Computed values

## YCu₃O₆ (I4₁/a)
HSEsol results
density ρ: 5.70 g/cc
E_compound − E_competing phases: 164 meV/atom

## Ca₂Ta₈C₉ (R3̄m)
revTPSS results
density ρ: 11.50 g/cc
DOS at EF: 0.34 per eV per atom

## HfTaOs₂ (Fm3̄m)
r2SCAN+rVV10 results
density ρ: 18.86 g/cc
E_compound − E_competing phases: 74 meV/atom
atomization energy per atom: 8.56 eV per atom
DOS at EF: 0.73 per eV per atom

## Li₄CaMg₂Si₂N₆ (P1̄)
DFT (r2SCAN) results
density ρ: 2.69 g/cc
atomization energy per atom: 4.39 eV per atom

## Cd3Te2Cl2 (Amm2)
r2SCAN+rVV10 results
density ρ: 4.85 g/cc
E_compound − E_competing phases: 86 meV/atom
atomization energy per atom: 2.46 eV per atom

## Ba₃PbSn₄O₁₂ (P4mm)
DFT (LDA) results
density ρ: 7.88 g/cc
E_compound − E_competing phases: 17 meV/atom

## Cu₂Ga₄(NH₃)₂Se₇ (Imm2)
rev-vdW-DF2 results
density ρ: 4.43 g/cc
E_compound − E_competing phases: 30 meV/atom

## (N2Se2S)(CF3SO3) (P21/c)
r2SCAN+rVV10 results
density ρ: 3.10 g/cc
E_compound − E_competing phases: 261 meV/atom
atomization energy per atom: 3.84 eV per atom

## ZnAlPSe (P3m1)
r2SCAN+rVV10 results
density ρ: 3.94 g/cc
E_compound − E_competing phases: 20 meV/atom
atomization energy per atom: 3.68 eV per atom

## Sc₁₀RuRhPd₆CuHg (P4mm)
DFT (r2SCAN) results
density ρ: 7.26 g/cc
E_compound − E_competing phases: 5 meV/atom
atomization energy per atom: 4.85 eV per atom
DOS at EF: 0.53 per eV per atom

## BaHfGe3O9 (P-6c2)
DFT (r2SCAN) results
density ρ: 5.16 g/cc
E_compound − E_competing phases: 9 meV/atom
atomization energy per atom: 5.74 eV per atom

## Ba₂Nb₂O₅N (Pm)
DFT (r2SCAN) results
density ρ: 6.63 g/cc
E_compound − E_competing phases: -8 meV/atom
atomization energy per atom: 6.44 eV per atom
DOS at EF: 0.19 per eV per atom